crystal, symmetry, case, method, computed bandgap [eV], lab value
Sr₂Cu₂CoO₂Se₂, I4/mmm, -, HSE06, 0.00, -
Ni₂AuAgPb₄, P2/m, keeping the Ni₂AuAgSn₄ lattice, WC, 0.00, -
In₆AsP₅, P31m, -, PBEsol, 0.46, -
TaRe₂Ga, P4/mmm, -, SCAN, 0.00, -
BaSnHf2O6, Pmm2, -, vdW-DF-cx, 3.19, -
corundum-type Mg₄Ta₂O₉, -, "+1.5% equibiaxial strain in (0001), other strain components zero", B3LYP, 6.14, -
XeC₂O₄F₂, C2/m, P = 6 GPa, HSE06+D3(BJ), 4.42, -
Sc₃GaSb₄Se₄Te₈, Pm, -, HSE06+D3(BJ), 0.00, -
C₁₄H₄S₁₂, P1̄, -, r2SCAN+D3(BJ), 1.18, -
Mo₂Re₂S₇Se, P3m1, P = 0.5 GPa, vdW-DF3-opt1, 0.00, -
Ga₃Al₄P₆As, R3m, +3.6% (0001) biaxial strain, GW (G0W0@r2SCAN), 1.97, -
anorpiment (As₂S₃), P1̄, P = 0.5 GPa, HSE06+D3(BJ), 2.59, "As2S3 (monoclinic, P21/c) at ambient pressure: band gap 2.6 eV"